Computed values

Calculations on the reaction Mo(CO)6 → Mo(CO)5* + CO* at a full inhibitor layer of iodoethane (bound by EtI → C2H5* + I*; 1.7 per nm²) on clean TiN(100) surface (in-plane cell area 1.78 nm²) with r2SCAN+rVV10 (remark: the inhibitors move aside, over an unknown barrier) yield a Bader atomic charge of the Mo atom taking part in the reaction, at the transition state of 1.41 e and a Bader atomic charge of the C atom taking part in the reaction, at the transition state of 0.75 e. Calculations on bis(ethylcyclopentadienyl)ruthenium adsorbed on a full inhibitor layer of ethanol (bound by EtOH + OH* → C2H5O* + H2O; 3.4 per nm²) on OH-terminated a-MoO₃ (4.1 OH/nm²) as a model for molybdenum native oxide (in-plane cell area 1.46 nm²) with transition-state theory on optB88-vdW//r2SCAN+rVV10 (remark: not checked against measurements; its electronic state is in doubt; one patch of a glass that a learned potential made; with estimated vibrations) yield an Arrhenius E_des for intact molecular desorption at 250 °C of 1.26 eV, a decadic logarithm of the molecular desorption rate constant in s⁻¹ at 150 °C of 3.2, a decadic logarithm of the molecular desorption rate constant in s⁻¹ at 250 °C of 6.1 and a decadic logarithm of the molecular desorption rate constant in s⁻¹ at 350 °C of 8.0. Calculations on the reaction N-H* + Ru(dmbd)(CO)3 → N-Ru(CO)3(dmbd·H)* (Ru(dmbd)(CO)3 = tricarbonyl(2,3-dimethylbutadiene)ruthenium) on β-Si₃N₄(0001) surface terminated with 6.0 Si-H and 6.0 NH groups per nm² (in-plane cell area 1.50 nm²) with HSE06-D3(BJ)//r2SCAN+rVV10 (remark: not checked against measurements) yield an energy change from isolated reactants to adsorbed products, surface annealed of 0.24 eV. With transition-state theory on ωB97M-V//r2SCAN+rVV10, we obtain for the reaction C6H6O3P* + H* → C6H6 + HO3P* at a full inhibitor layer of phenylphosphonic acid (bound by PhPO3H2 + OH* → PC6H5O3* + H* + H2O; 3.3 per nm²) on amorphous HfO₂ with 6.7 OH/nm² (in-plane cell area 1.19 nm²) (remark: r2SCAN+rVV10 missed its lab check on layers' densities and losses; one patch of a glass that a learned potential made; other bonds change too) a log10 of the reverse rate constant in s⁻¹ at 250 °C of 6.2, an E_a,des of the gaseous product at 250 °C (Arrhenius) of 0.58 eV and a log10 of the first-order rate constant for desorption of the gaseous product in s⁻¹ at 250 °C of 10.0.